crystal, case, method, remark, quadrupole coupling C_Q of ⁷¹Ga [MHz]
amorphous In-Ga oxide (In:Ga = 1:2), "Ga atom (bonded to 4 O; 3.91 Å from the defect) at an O vacancy holding one H (charge +1; as H on metal; the missing O was bonded to 1 In and 2 Ga; nearest metals Ga at 1.9 Å, In at 2.2 Å, Ga at 2.3 Å, Ga at 3.1 Å and Ga at 3.7 Å)", HSE06 on r²SCAN geometries, such values missed their lab check; a learned potential made the glass, 10.7
amorphous In-Ga-O with In:Ga = 2:1, "Ga atom (bonded to 5 O at 1.84 to 2.22 Å), melt-quench model no. 6, without defects", r²SCAN with semicore states, such values missed their lab check; a learned potential made the glass, -26.6